Relaxed structures from a DFT study of these cases:
- tricarbonyl(trimethylenemethane)ruthenium adsorbed on a full inhibitor layer of butylphosphonic acid (bound by BuPO3H2 + OH* → PC4H10O3* + H2O; 3.4 per nm²) on amorphous MoO3 with 4.1 OH per nm² (a model of molybdenum's native oxide)
- the reaction [C4H10O3P]* + Ru(tmm)(CO)3 → [C4H10O3P]Ru(tmm)(CO)2* + CO (Ru(tmm)(CO)3 = tricarbonyl(trimethylenemethane)ruthenium) at a full inhibitor layer of butylphosphonic acid (bound by BuPO3H2 + OH* → PC4H10O3* + H2O; 3.4 per nm²) on amorphous MoO3 with 4.1 OH per nm² (a model of molybdenum's native oxide)
- the reaction Ru(tmm)(CO)3 → Ru(tmm)(CO)2* + CO (Ru(tmm)(CO)3 = tricarbonyl(trimethylenemethane)ruthenium) at a full inhibitor layer of butylphosphonic acid (bound by BuPO3H2 + OH* → PC4H10O3* + H2O; 3.4 per nm²) on amorphous MoO3 with 4.1 OH per nm² (a model of molybdenum's native oxide)
- tricarbonyl(trimethylenemethane)ruthenium adsorbed on a full inhibitor layer of butylphosphonic acid (bound by BuPO3H2 + OH* → PC4H10O3* + H2O; 3.4 per nm²), less one molecule per cell, on amorphous MoO3 with 4.1 OH per nm² (a model of molybdenum's native oxide)
- the reaction O-H* + Ru(tmm)(CO)3 → O-Ru(CO)3(tmm·H)* (Ru(tmm)(CO)3 = tricarbonyl(trimethylenemethane)ruthenium) at a full inhibitor layer of butylphosphonic acid (bound by BuPO3H2 + OH* → PC4H10O3* + H2O; 3.4 per nm²), less one molecule per cell, on amorphous MoO3 with 4.1 OH per nm² (a model of molybdenum's native oxide)
- the reaction [C4H10O3P]* + Ru(tmm)(CO)3 → [C4H10O3P]Ru(tmm)(CO)2* + CO (Ru(tmm)(CO)3 = tricarbonyl(trimethylenemethane)ruthenium) at a full inhibitor layer of butylphosphonic acid (bound by BuPO3H2 + OH* → PC4H10O3* + H2O; 3.4 per nm²), less one molecule per cell, on amorphous MoO3 with 4.1 OH per nm² (a model of molybdenum's native oxide)
- the reaction Ru(tmm)(CO)3 → Ru(tmm)(CO)2* + CO (Ru(tmm)(CO)3 = tricarbonyl(trimethylenemethane)ruthenium) at a full inhibitor layer of butylphosphonic acid (bound by BuPO3H2 + OH* → PC4H10O3* + H2O; 3.4 per nm²), less one molecule per cell, on amorphous MoO3 with 4.1 OH per nm² (a model of molybdenum's native oxide)

They can include metastable forms and reference structures, such as a clean host or a free molecule. Learned potentials proposed many of the starting structures, and made any amorphous part.

A slab (C27H57Mo24O88P5Ru), relaxed in r2SCAN+rVV10 with the first 43 atoms held:
202
Lattice="13 0 0 -6.5 11.2583 0 0 0 32.5" pbc="T T F"
O -2.151 4.494 6
O -0.95 9.185 7.229
O 8.567 1.091 7.396
Mo -2.117 4.834 7.626
O -1.539 6.527 7.747
O 6.435 5.624 7.984
O 9.152 5.327 8.115
O -0.499 4.087 8.322
O 10.257 3.019 8.43
O 5.813 8.746 8.506
O 2.169 2.164 8.592
O 3.189 4.625 8.637
Mo -1.074 8.255 8.609
O 0.763 7.199 8.722
Mo 8.963 1.84 8.828
O 2.924 8.847 8.979
O 7.749 3.328 9.081
Mo 7.602 5.463 9.164
O -2.623 8.65 9.317
O 4.824 2.537 9.488
Mo 2.947 3.269 9.6
O 0.022 9.267 9.84
O 9.829 0.616 9.915
O -0.38 1.605 9.937
O 7.693 7.056 9.885
Mo 1.635 8.255 9.87
Mo -0.291 3.282 9.985
O -5.095 9.765 10.029
O 7.378 1.193 10.089
Mo 6.277 8.704 10.109
O -2.503 11.09 10.23
Mo 6.331 2.698 10.397
O 1.331 3.843 10.587
O 6.424 4.612 10.554
O -1.199 6.78 10.633
O 5.244 7.024 10.683
O 5.21 9.742 10.908
Mo -3.538 9.984 10.949
O 9.081 5.018 10.977
O -1.529 3.874 11.064
O 2.178 7.141 11.236
O 3.85 4.557 11.278
O 2.118 9.838 11.312
O 2.99 2.06 11.448
O 9.073 2.424 11.612
Mo 9.024 0.254 11.654
Mo 4.958 5.724 11.853
O -2.668 8.612 12.001
O 6.017 2.503 12.066
Mo 9.7 3.98 12.25
Mo -1.483 7.24 12.262
O 7.093 8.238 12.396
O -4.106 10.876 12.351
O 10.32 0.177 12.699
O 0.234 7.663 12.765
O 7.582 0.592 12.937
O -2.14 5.779 12.934
O 1.612 5.123 12.969
Mo 2.7 1.664 13.127
O 6.153 5.108 13.076
O 3.88 6.539 13.082
Mo 1.937 6.748 13.109
O 0.85 1.9 13.201
O 11.225 3.017 13.253
O 4.636 0.78 13.383
O 8.771 4.183 13.711
O 3.278 3.03 13.927
Mo 6.222 1.269 13.962
Mo 7.057 8.409 14.126
Mo -0.493 2.539 14.403
O 2.553 8.272 14.381
O -1.726 8.037 14.599
O 6.035 9.81 14.601
O 6.276 2.977 14.659
O -4.323 8.58 14.728
O 2.531 0.575 14.93
O 6.442 6.884 14.85
Mo 6.276 4.875 15.019
O 1.095 6.523 14.968
O 0.387 3.785 15.103
H -0.326 8.661 15.184
O 6.379 0.376 15.405
O 12.371 1.068 15.429
O -3.205 5.941 15.478
P 1.628 7.859 15.555
O 10.949 3.346 15.712
O 0.478 8.884 15.739
O 3.554 10.748 15.749
O 4.828 4.973 15.841
Mo -2.742 7.651 15.991
O 7.553 4.844 16.228
Mo 9.585 4.224 16.3
Mo 5.165 10.571 16.268
Mo 2.152 0.53 16.66
O 8.544 2.613 16.677
O -2.84 9.641 16.688
H 8.888 0.161 16.869
O -5.664 10.684 16.946
H -0.294 10.799 16.868
H 3.485 7.877 16.968
O 5.203 9.006 16.98
O 1.627 2.066 17.095
C 2.438 7.603 17.114
O -1.603 7.349 17.197
H 2.412 6.517 17.269
O 8.609 7.524 17.291
H 5.877 2.044 17.373
O 8.306 0.359 17.636
H 5.783 7.678 17.717
O -0.628 10.438 17.727
O 11.433 0.312 17.912
O 10.041 4.628 17.854
P -2.147 10.27 17.907
O 3.627 0.398 17.972
P 8.155 1.882 18.008
H 0.089 5.21 18.058
H 1.809 9.418 18.109
O 6.296 6.982 18.209
C 6.416 2.134 18.321
H -0.624 2.765 18.259
C 1.84 8.348 18.31
H 4.005 3.538 18.422
H 6.342 4.302 18.442
P 7.746 7.479 18.539
H 0.802 8.034 18.453
H 6.116 1.286 18.942
C 6.064 3.431 19.044
O 8.981 2.282 19.182
C 0.129 5.23 19.151
H 8.371 5.314 19.222
O 7.687 8.859 19.219
C -0.508 2.799 19.347
H 1.488 3.567 19.307
H -1.871 8.446 19.337
P 11.718 0.147 19.45
H 0.878 1.127 19.441
C 4.571 3.496 19.359
H 3.675 8.464 19.428
H -0.861 5.535 19.502
H 0.844 5.996 19.454
H 6.761 9.372 19.466
C -2.281 9.453 19.47
C 2.654 8.096 19.572
C 0.513 3.867 19.705
C 8.399 6.296 19.697
H 2.736 7.019 19.746
H -3.346 9.365 19.688
H 9.82 1.246 19.773
H -1.489 3.069 19.753
H 4.554 5.622 19.763
H -3.536 6.535 19.809
O 5.658 10.027 19.837
C -0.094 1.417 19.854
H 4.268 2.568 19.858
H 6.64 3.484 19.973
O 10.391 0.486 20.183
C 4.228 4.692 20.234
H -0.472 10.269 20.312
H 3.155 4.761 20.418
H 1.976 9.85 20.644
C -1.53 10.209 20.573
H -1.902 11.237 20.637
H 0.62 3.919 20.796
C 2.036 8.769 20.789
H 0.008 1.407 20.946
H 6.655 5.966 20.914
H 1.027 8.39 20.977
C 7.703 6.246 21.053
H 4.725 4.617 21.205
O 7.14 1.127 21.472
H 8.44 4.267 21.466
H 7.701 7.236 21.519
H 2.631 8.591 21.687
H -3.811 9.038 21.808
H -1.338 8.494 21.858
C -1.689 9.53 21.931
C 8.389 5.239 21.972
H 9.429 5.553 22.127
H 4.012 10.826 22.277
C 7.675 0.892 22.458
H 10.476 2.025 22.536
C -3.115 9.56 22.467
H -1.021 10.026 22.641
H -3.47 10.589 22.57
H 6.67 4.714 23.186
C 7.687 5.093 23.313
C 3.889 10.746 23.349
H -3.175 9.088 23.449
C 10.349 1.889 23.603
H 7.619 6.053 23.83
H 3.99 9.757 23.779
H 8.218 4.399 23.965
Ru 8.587 0.596 24.11
C 10.668 0.617 24.177
H 10.439 2.776 24.219
C 1.142 10.284 24.65
O 0.612 9.317 24.958
C 7.559 1.84 25.135
C 10.3 0.464 25.551
O 6.969 2.573 25.787
H 3.913 10.75 26.014
H 10.379 1.318 26.212

A slab (C27H57Mo24O88P5Ru), relaxed in r2SCAN+rVV10 with the first 43 atoms held:
202
Lattice="13 0 0 -6.5 11.2583 0 0 0 32.5" pbc="T T F"
O -2.151 4.494 6
O -0.95 9.185 7.229
O 8.567 1.091 7.396
Mo -2.117 4.834 7.626
O -1.539 6.527 7.747
O 6.435 5.624 7.984
O 9.152 5.327 8.115
O -0.499 4.087 8.322
O 10.257 3.019 8.43
O 5.813 8.746 8.506
O 2.169 2.164 8.592
O 3.189 4.625 8.637
Mo -1.074 8.255 8.609
O 0.763 7.199 8.722
Mo 8.963 1.84 8.828
O 2.924 8.847 8.979
O 7.749 3.328 9.081
Mo 7.602 5.463 9.164
O -2.623 8.65 9.317
O 4.824 2.537 9.488
Mo 2.947 3.269 9.6
O 0.022 9.267 9.84
O 9.829 0.616 9.915
O -0.38 1.605 9.937
O 7.693 7.056 9.885
Mo 1.635 8.255 9.87
Mo -0.291 3.282 9.985
O -5.095 9.765 10.029
O 7.378 1.193 10.089
Mo 6.277 8.704 10.109
O -2.503 11.09 10.23
Mo 6.331 2.698 10.397
O 1.331 3.843 10.587
O 6.424 4.612 10.554
O -1.199 6.78 10.633
O 5.244 7.024 10.683
O 5.21 9.742 10.908
Mo -3.538 9.984 10.949
O 9.081 5.018 10.977
O -1.529 3.874 11.064
O 2.178 7.141 11.236
O 3.85 4.557 11.278
O 2.118 9.838 11.312
O 2.966 2.068 11.479
Mo 9.033 0.255 11.628
O 9.054 2.434 11.664
Mo 4.923 5.741 11.875
O -2.659 8.61 11.991
O 5.995 2.463 12.063
Mo 9.643 4.019 12.285
Mo -1.493 7.231 12.269
O 7.3 8.246 12.374
O -4.098 10.89 12.354
O 10.318 0.199 12.689
O 0.248 7.73 12.688
O 7.529 0.539 12.839
O -2.158 5.746 12.898
O 6.091 5.053 13.072
O 1.588 5.203 13.074
O 3.86 6.585 13.071
Mo 1.892 6.835 13.136
Mo 2.653 1.688 13.153
O 0.8 1.994 13.232
O 11.122 3.068 13.367
O 4.596 0.8 13.464
O 8.574 4.328 13.622
Mo 6.241 1.22 13.919
O 3.261 3.04 13.949
Mo 7.254 8.383 14.108
Mo -0.568 2.525 14.45
O -1.676 7.807 14.453
O 2.622 8.205 14.484
O 6.102 9.694 14.537
O 6.423 2.865 14.646
O 6.778 6.773 14.806
O -4.178 8.651 14.779
O 2.414 0.613 14.973
Mo 6.549 4.829 14.965
O 0.906 6.702 14.971
O 0.215 3.776 15.25
O 6.536 0.204 15.3
O 12.364 0.997 15.395
O 3.527 10.706 15.424
H 0.707 9.772 15.551
O -3.044 5.811 15.671
P 1.709 7.809 15.684
O 5.091 4.925 15.766
O 10.741 3.113 15.903
Mo -2.407 7.541 16.008
Mo 5.043 10.455 16.101
O 0.922 9.055 16.183
O 7.746 4.673 16.277
O -2.216 9.559 16.545
H 6.159 0.07 16.7
Mo 1.937 0.499 16.676
Mo 9.709 4.225 16.721
O 4.977 8.866 16.766
H 3.556 7.003 16.861
O -5.803 10.555 16.892
O -1.129 7.158 17.029
C 2.501 7.126 17.125
O 1.392 1.994 17.218
H 2.079 6.121 17.232
O -3.901 7.622 17.43
H 6.017 7.901 17.475
O 8.697 2.842 17.732
O -0.62 11.174 17.674
O 11.218 0.125 17.793
H 5.87 2.782 17.816
P -1.958 10.361 17.801
O 3.401 0.166 17.909
O 6.624 7.208 17.872
O -2.501 4.798 18.083
H 0.271 4.934 18.324
H 2.66 8.953 18.287
H -0.803 2.6 18.363
C 2.347 7.914 18.427
P 7.994 7.651 18.474
H 7.192 0.529 18.627
H 6.322 4.243 18.666
H 1.288 7.932 18.705
C 6.236 3.154 18.778
P 7.909 2.579 19.043
O -5.087 9.055 19.095
O 7.866 0.986 19.172
H 3.584 3.926 19.289
H 8.301 5.464 19.306
H 4.228 7.409 19.321
H -2.623 8.729 19.337
H -0.875 8.919 19.274
H 6.893 9.402 19.314
C -1.822 9.468 19.327
P 5.062 11.083 19.29
H 0.651 0.854 19.434
C 0.199 4.918 19.415
C -0.717 2.532 19.451
H 2.983 6.19 19.523
C 3.164 7.268 19.539
O 5.637 9.721 19.547
H 9.429 0.32 19.646
H 1.327 3.114 19.638
H 4.821 1.837 19.743
H -0.771 5.347 19.669
C -0.334 1.105 19.842
H 0.975 5.569 19.825
C 8.299 6.457 19.756
C 5.298 2.8 19.941
H 11.304 2.793 19.87
C 0.35 3.502 19.945
H -3.687 6.599 20.143
O 3.715 11.19 20.081
C 4.231 3.861 20.173
O 8.54 3.132 20.273
H 4.721 4.836 20.264
H 6.267 6.782 20.46
H -2.839 10.92 20.549
C -1.901 10.355 20.573
H -1.083 11.082 20.577
H -0.258 0.998 20.928
H 5.879 2.676 20.86
C 7.253 6.549 20.879
C 2.834 7.826 20.915
H 0.35 3.5 21.04
H 3.061 8.891 20.977
H 1.772 7.696 21.145
H 7.166 5.554 21.324
H 2.915 2.613 21.371
C 3.404 3.589 21.421
H 7.711 8.555 21.521
H 2.624 4.341 21.554
H 3.403 7.313 21.693
H -2.607 8.748 21.807
H -0.872 9.023 21.905
C -1.841 9.529 21.852
C 7.59 7.564 21.967
C 8.047 0.642 22.115
C -1.629 5.87 22.056
O 1.195 10.801 22.058
H 4.034 3.599 22.312
Ru 8.629 2.393 22.445
H 8.56 7.305 22.407
C 10.45 1.973 22.525
H 6.323 4.121 22.625
H 5.563 7.928 22.626
O -0.816 5.42 22.691
O 11.549 1.727 22.781
H 8.56 5.228 22.921
C 6.521 7.613 23.047
C -2.048 10.391 23.088
H -3.03 10.87 23.07
H -1.29 11.176 23.144
C 6.696 3.293 23.217
H 5.956 2.571 23.543
C 8.856 4.372 23.514
H 6.381 6.632 23.51
H 6.784 8.318 23.837
C 7.857 3.491 24.017
H -1.982 9.798 24.001
H 9.779 4.471 24.07
C 8.387 2.273 24.578
H 7.691 1.511 24.906
H 9.314 2.323 25.137

A slab (C26H57Mo24O87P5Ru), relaxed in r2SCAN+rVV10 with the first 43 atoms held:
200
Lattice="13 0 0 -6.5 11.2583 0 0 0 32.5" pbc="T T F"
O -2.151 4.494 6
O -0.95 9.185 7.229
O 8.567 1.091 7.396
Mo -2.117 4.834 7.626
O -1.539 6.527 7.747
O 6.435 5.624 7.984
O 9.152 5.327 8.115
O -0.499 4.087 8.322
O 10.257 3.019 8.43
O 5.813 8.746 8.506
O 2.169 2.164 8.592
O 3.189 4.625 8.637
Mo -1.074 8.255 8.609
O 0.763 7.199 8.722
Mo 8.963 1.84 8.828
O 2.924 8.847 8.979
O 7.749 3.328 9.081
Mo 7.602 5.463 9.164
O -2.623 8.65 9.317
O 4.824 2.537 9.488
Mo 2.947 3.269 9.6
O 0.022 9.267 9.84
O 9.829 0.616 9.915
O -0.38 1.605 9.937
O 7.693 7.056 9.885
Mo 1.635 8.255 9.87
Mo -0.291 3.282 9.985
O -5.095 9.765 10.029
O 7.378 1.193 10.089
Mo 6.277 8.704 10.109
O -2.503 11.09 10.23
Mo 6.331 2.698 10.397
O 1.331 3.843 10.587
O 6.424 4.612 10.554
O -1.199 6.78 10.633
O 5.244 7.024 10.683
O 5.21 9.742 10.908
Mo -3.538 9.984 10.949
O 9.081 5.018 10.977
O -1.529 3.874 11.064
O 2.178 7.141 11.236
O 3.85 4.557 11.278
O 2.118 9.838 11.312
O 2.969 2.066 11.477
Mo 9.028 0.256 11.625
O 9.05 2.435 11.663
Mo 4.921 5.742 11.875
O -2.667 8.604 11.986
O 5.991 2.459 12.062
Mo 9.643 4.018 12.284
Mo -1.492 7.232 12.268
O 7.279 8.245 12.372
O -4.095 10.89 12.357
O 10.313 0.204 12.687
O 0.249 7.741 12.68
O 7.521 0.535 12.832
O -2.153 5.744 12.897
O 6.087 5.05 13.074
O 1.592 5.213 13.082
O 3.86 6.596 13.065
Mo 1.89 6.845 13.14
Mo 2.655 1.689 13.151
O 0.799 1.994 13.213
O 11.12 3.062 13.362
O 4.588 0.801 13.48
O 8.574 4.329 13.621
Mo 6.24 1.215 13.92
O 3.256 3.047 13.941
Mo 7.239 8.381 14.106
Mo -0.563 2.518 14.438
O -1.689 7.818 14.438
O 2.634 8.167 14.526
O 6.067 9.672 14.544
O 6.43 2.858 14.647
O 6.784 6.768 14.805
O -4.19 8.664 14.764
O 2.384 0.645 14.99
Mo 6.554 4.823 14.964
O 0.861 6.719 14.958
O 0.224 3.767 15.237
O 6.545 0.195 15.296
O 12.381 0.992 15.386
O 3.511 10.751 15.416
H 0.735 9.774 15.584
O -3.048 5.819 15.658
P 1.688 7.784 15.705
O 5.096 4.917 15.765
O 10.74 3.114 15.89
Mo -2.426 7.554 15.989
Mo 5.017 10.459 16.1
O 0.944 9.053 16.215
O 7.751 4.673 16.277
O -2.227 9.577 16.511
H 6.126 0.089 16.684
Mo 1.88 0.496 16.683
Mo 9.721 4.232 16.713
O 4.895 8.879 16.775
H 3.468 6.849 16.895
O -5.833 10.519 16.881
O -1.152 7.178 17.02
C 2.421 7.041 17.149
H 1.93 6.065 17.237
O 1.317 1.968 17.271
O -3.928 7.64 17.403
H 5.975 7.937 17.487
O 8.713 2.86 17.74
O -0.67 11.213 17.656
O 11.229 0.158 17.786
H 5.883 2.827 17.808
P -1.99 10.369 17.776
O 3.349 0.148 17.905
O 6.597 7.245 17.856
O -2.462 4.81 18.058
H 2.753 8.813 18.352
P 7.974 7.669 18.455
C 2.306 7.821 18.459
H 7.168 0.529 18.598
H -0.9 2.747 18.574
H 6.317 4.241 18.743
H 1.247 7.967 18.697
C 6.242 3.148 18.791
P 7.916 2.565 19.037
O 7.865 0.971 19.128
O -5.086 9.057 19.106
H -0.298 5.344 19.172
H 8.282 5.463 19.227
H -2.555 8.632 19.231
H -0.835 8.981 19.243
H 3.582 3.865 19.338
C -1.828 9.442 19.282
H 6.885 9.423 19.312
P 5.05 11.094 19.283
H 0.598 0.956 19.448
H 4.052 6.965 19.357
O 5.647 9.737 19.524
H 9.405 0.288 19.623
H 2.578 6.047 19.627
C 2.985 7.064 19.592
H 4.843 1.758 19.668
C -0.85 2.559 19.65
C 8.278 6.442 19.709
C -0.387 1.123 19.897
C 5.305 2.714 19.927
H 1.107 3.396 19.852
H 11.142 2.707 20.052
H -3.707 6.577 20.097
O 3.687 11.139 20.051
C 4.217 3.737 20.223
C -0.286 5 20.208
O 8.549 3.084 20.281
C 0.121 3.536 20.308
H 4.687 4.71 20.405
H 6.242 6.718 20.411
H -3.005 10.744 20.528
H -1.291 5.152 20.612
C -2.024 10.259 20.561
H -1.27 11.048 20.628
H 5.883 2.543 20.841
H 0.404 5.631 20.773
C 7.23 6.497 20.831
C 2.807 7.741 20.941
H -0.282 0.927 20.968
H 3.267 8.73 20.951
H 1.747 7.866 21.18
H 2.873 2.388 21.267
H 7.162 5.493 21.258
H 0.227 3.259 21.362
C 3.38 3.342 21.43
H 7.636 8.502 21.514
H 2.614 4.088 21.648
H 3.257 7.148 21.741
H -2.641 8.546 21.695
C -1.931 9.374 21.797
C 7.541 7.499 21.938
H -0.932 8.934 21.85
O 1.03 10.774 22.027
C 7.941 0.594 22.105
H 4.007 3.238 22.317
Ru 8.611 2.314 22.429
H 8.515 7.257 22.378
C 10.396 1.767 22.548
H 6.359 4.125 22.571
H 5.503 7.787 22.605
H 8.665 5.147 22.776
O 11.456 1.422 22.851
C 6.471 7.496 23.02
H -3.238 10.566 23.05
C -2.226 10.154 23.07
C 6.724 3.313 23.188
H -1.526 10.985 23.184
C 8.933 4.317 23.415
H 6.364 6.503 23.465
H 5.973 2.623 23.556
H 6.713 8.195 23.821
C 7.903 3.502 23.966
H 9.87 4.406 23.95
H -2.139 9.521 23.953
C 8.385 2.282 24.567
H 7.659 1.566 24.932
H 9.32 2.31 25.114

A slab (C23H48Mo24O86P4Ru), relaxed in r2SCAN+rVV10 with the first 43 atoms held:
186
Lattice="13 0 0 -6.5 11.2583 0 0 0 32.5" pbc="T T F"
O -2.151 4.494 6
O -0.95 9.185 7.229
O 8.567 1.091 7.396
Mo -2.117 4.834 7.626
O -1.539 6.527 7.747
O 6.435 5.624 7.984
O 9.152 5.327 8.115
O -0.499 4.087 8.322
O 10.257 3.019 8.43
O 5.813 8.746 8.506
O 2.169 2.164 8.592
O 3.189 4.625 8.637
Mo -1.074 8.255 8.609
O 0.763 7.199 8.722
Mo 8.963 1.84 8.828
O 2.924 8.847 8.979
O 7.749 3.328 9.081
Mo 7.602 5.463 9.164
O -2.623 8.65 9.317
O 4.824 2.537 9.488
Mo 2.947 3.269 9.6
O 0.022 9.267 9.84
O 9.829 0.616 9.915
O -0.38 1.605 9.937
O 7.693 7.056 9.885
Mo 1.635 8.255 9.87
Mo -0.291 3.282 9.985
O -5.095 9.765 10.029
O 7.378 1.193 10.089
Mo 6.277 8.704 10.109
O -2.503 11.09 10.23
Mo 6.331 2.698 10.397
O 1.331 3.843 10.587
O 6.424 4.612 10.554
O -1.199 6.78 10.633
O 5.244 7.024 10.683
O 5.21 9.742 10.908
Mo -3.538 9.984 10.949
O 9.081 5.018 10.977
O -1.529 3.874 11.064
O 2.178 7.141 11.236
O 3.85 4.557 11.278
O 2.118 9.838 11.312
O 2.996 2.045 11.495
Mo 9.034 0.255 11.64
O 9.061 2.434 11.681
Mo 4.911 5.755 11.87
O -2.688 8.591 11.986
O 5.989 2.468 12.064
Mo 9.669 4.018 12.285
Mo -1.493 7.233 12.263
O 7.154 8.29 12.388
O -4.081 10.867 12.368
O 10.314 0.186 12.704
O 0.242 7.751 12.683
O 7.551 0.569 12.867
O -2.129 5.749 12.913
O 6.137 5.108 13.043
O 1.575 5.245 13.118
O 3.861 6.595 13.079
Mo 1.887 6.877 13.143
Mo 2.691 1.65 13.173
O 0.817 1.907 13.179
O 11.18 3.084 13.345
O 4.649 0.743 13.522
O 8.678 4.346 13.675
Mo 6.279 1.279 13.96
O 3.271 3.021 13.956
Mo 7.047 8.468 14.114
Mo -0.487 2.521 14.391
O -1.696 7.851 14.407
O 2.612 8.332 14.4
O 5.918 9.775 14.543
O 6.366 2.964 14.641
O 6.538 6.885 14.819
O -4.387 8.805 14.818
O 2.428 0.58 14.935
H -2.072 10.296 14.89
Mo 6.354 4.907 14.961
O 0.965 6.796 15.01
O 0.403 3.693 15.208
O 6.616 0.334 15.359
O 12.166 1.096 15.4
H 0.721 9.935 15.604
O 4.878 4.969 15.73
P 1.763 7.957 15.654
O 3.501 10.605 15.715
O -2.119 3.701 15.824
O -2.281 10.001 15.789
O -3.368 6.313 16.021
Mo -2.448 7.914 15.97
O 7.559 4.855 16.247
O 0.93 9.159 16.164
Mo 5.083 10.548 16.284
Mo -4.036 10.907 16.464
Mo 9.553 4.431 16.604
H 3.711 7.312 16.76
O -5.747 10.709 16.797
O 8.636 2.71 16.941
H 7.215 0.505 17.021
O 5.231 8.99 17.006
C 2.66 7.337 17.064
O -1.22 7.609 17.071
H 2.341 6.296 17.179
H -0.038 2.328 17.39
O -3.683 8.978 17.413
H 5.825 3.013 17.454
O 3.033 0.71 17.64
H 0.699 4.543 17.601
H 6.49 8.164 17.678
O 11.3 0.31 17.912
O 7.563 0.668 17.921
O 7.252 7.638 18.046
P 7.904 2.173 18.227
O 10.027 4.674 18.197
H 2.735 9.164 18.233
C -0.148 2.758 18.385
C 6.402 3.132 18.378
H 6.729 4.178 18.402
C 2.503 8.105 18.379
H -1.185 3.101 18.465
C 0.775 3.964 18.527
H 1.813 3.619 18.593
H 1.457 8.057 18.705
P -4.561 8.466 18.652
H 4.005 4.2 18.928
H -2.965 6.704 18.885
H 4.456 7.624 19.127
H 1.046 1.119 19.184
P 11.779 0.449 19.391
C 0.109 1.641 19.404
H 4.969 1.918 19.435
C 3.414 7.509 19.446
O 8.721 2.26 19.469
H 3.23 6.431 19.507
O -4.963 9.643 19.473
H -0.906 9.6 19.501
C 5.53 2.842 19.595
H -0.594 5.245 19.601
C -3.58 7.298 19.562
C 0.42 4.85 19.71
C 4.572 4.002 19.846
H 1.097 5.702 19.794
H 7.955 5.739 19.815
H 6.698 10.047 19.76
H 9.799 1.485 19.854
H -2.519 10.381 19.941
H 5.161 4.907 20.038
O 5.724 10.352 19.965
O 10.598 0.904 20.245
H -2.895 7.906 20.163
C -1.487 10.184 20.208
H 0.169 2.018 20.43
H 6.157 2.686 20.478
C 8.563 6.389 20.451
H 0.464 4.315 20.661
H 2.971 2.896 20.8
H 10.13 4.96 20.791
C 3.219 8.144 20.814
H 3.412 9.217 20.781
H 1.116 10.172 20.791
C 3.621 3.751 21.005
H 7.866 6.995 21.041
C -0.809 11.129 21.037
H 2.982 4.616 21.193
H 2.2 7.988 21.174
C 9.411 5.533 21.384
H 3.901 7.712 21.548
C 0.496 10.746 21.467
H 8.018 3.891 21.559
H 3.839 0.703 21.8
H 4.172 3.538 21.923
C 4.873 0.486 22.037
H -3.007 6.185 22.043
O -0.087 6.753 22.079
H 7.521 0.111 22.18
C 8.554 4.584 22.21
C -0.518 7.811 22.164
Ru -1.217 9.579 22.365
C -3.032 9.08 22.701
H 5.342 1.136 22.766
H 7.823 5.135 22.808
H 9.165 3.99 22.891
O -4.13 8.812 22.877
C -0.683 9.761 24.191
O -0.35 9.912 25.274
